Simulation summary

1. BaY (P63/mmc): WC formation energy 0.3 eV per atom
2. Hf3Ru2Ni (P4/mmm): r2SCAN meta-GGA formation energy -0.7 eV per atom
3. TiMoRu (P4/nmm): r2SCAN+SOC (remark: doubtful: it includes the strain energy of another functional's geometry) formation energy -0.3 eV per atom
4. Ti3Ir (Immm): r2SCAN+rVV10 formation energy -0.6 eV per atom
5. Cs2TeCl4Br2 (I4/mmm): PBEsol+D3 formation energy -1.7 eV per atom
6. Ca2IrH5 (I4mm): DFT-LDA (remark: doubtful: it includes the strain energy of another functional's geometry) formation energy -0.8 eV per atom
7. Ba2ZnO3 (Immm): r2SCAN+D3(BJ) formation energy -2.2 eV per atom
8. TaSn3S5TeSe2 (Pm): rVV10 formation energy -0.5 eV per atom